DFT results

At the GGA-PBEsol level, the neutral nickel vacancy (V(Ni)) (site 1 of 2) in tetragonal RhCo2Ni3Al6 intermetallic in P4/mmm, no. 123 (48-atom cell) shows a DOS near E_F (about ±0.4 eV) of 0.468 states/eV per atom, an electron spin polarization in an energy window around E_F of 5.13 %, a net magnetic moment of the simulation cell (spin only) of 3.097 μB and a largest local spin magnetic moment μ_spin of 0.430 μB. At the MACE-MPA-0 (machine-learned potential) level, the (100) surface of tetragonal iridium palladium germanide (IrPdGe) in P4/nmm, no. 129 (9.6 Å film) shows a surface energy γ of 1.51 J m⁻². According to HSE, As substituting for Sb in Zr5Sb3Se in P63/mcm (1 in 12) has a DOS near E_F (about ±0.4 eV) of 0.467 states/eV per atom. At the HSE level, indium incorporated on the aluminum sublattice (In(Al)) (5-fold site) in orthorhombic Ca2Au4AgAl3 intermetallic in C222, no. 21 (1 in 9) shows a DOS near E_F (about ±0.4 eV) of 0.348 states/eV per atom. According to AM05, the neutral iron vacancy (V(Fe)) in trigonal barium iron indium oxide (Ba3Fe2InO9) in P-3m1, no. 164 (30-atom cell) (remark: doubtful) has an electron spin polarization in an energy window around E_F of -14.02 % and a net magnetic moment of the simulation cell (spin only) of 10.27 μB. At the HSE level, rhombohedral PtCu6 intermetallic in R-3, no. 148 (remark: doubtful: it includes the strain energy of another functional's geometry) shows a heat of formation of -0.10 eV per atom. According to r²SCAN, a neutral I vacancy in TlIO3 in R3m (45-atom cell) has a mean outward displacement of first-shell atoms from the defect site of 0.916 Å and a largest displacement of a host atom of 0.982 Å. At the r²SCAN level, monoclinic W5Al intermetallic in C2/m, no. 12 shows an average volume per atom of 15.7 Å³ per atom. At the r²SCAN level, monoclinic potassium mercury sulfide (KHgS) in C2/m, no. 12 shows a m_e* of 0.37 m_e. At the WC level, a (001)-oriented film of Sc6Ag5Sn intermetallic (about 7 Å thick ({110} on the underlying cubic axes), with Mg for the outermost Ag) shows a DOS near E_F (about ±0.2 eV) of 1.463 states/eV per atom. According to optB88-vdW, hexagonal IrAl3 intermetallic in P63/mmc, no. 194 has a DOS near E_F (about ±0.4 eV) of 0.219 states/eV per atom. At the PBEsol+D3 level, a neutral gallium-on-arsenic antisite (Ga(As)) in rhombohedral ordered Ga0.2Al0.8P0.8As0.2 in R3m, no. 160 (70-atom cell) shows a calculated widest band gap in the vicinity of the Fermi level of 0.469 eV and a calculated HOMO-LUMO energy gap ΔE_HL of 0.000 eV. At the r²SCANh level, a neutral native cadmium interstitial (Cd(i)) in orthorhombic ordered Cd0.75Zn0.25S0.75Se0.25 in Amm2, no. 38 (32-atom cell) shows a calculated widest band gap in the vicinity of the Fermi level of 0.971 eV and a calculated HOMO-LUMO energy gap ΔE_HL of 0.971 eV. According to r²SCAN, the neutral tin vacancy (V(Sn)) (next to 4 Ge) in monoclinic ordered Sn0.25Ge0.75 in C2/m, no. 12 (32-atom cell) has a mean outward displacement of first-shell atoms from the defect site of -0.327 Å and a largest displacement of a host atom of 0.407 Å. At the r²SCAN level, the neutral calcium vacancy (V(Ca)) (site 2 of 4) in orthorhombic Ca7GeN2Sn2 in Cmmm, no. 65 (24-atom cell) shows a DOS near E_F (about ±0.4 eV) of 0.330 states/eV per atom. According to HSE, the neutral sulfur vacancy (V(S)) (next to 3 Mg and 3 Pb) in trigonal MgPb2S2Se in P3m1, no. 156 (24-atom cell, from the pure elements) has a formation enthalpy of 2.74 eV.